Computed values

Task: estimate the MEAM (force field) result for CrFeNi₈ (P4/n) (m/n superlattice, m = 2, n = 2).
Answer: bulk modulus 184 GPa

Q: What does PET-OMat-S (machine-learned potential) give for Au₃GaSe₄ (I4̄2m)?
A: The bulk modulus is 65 GPa.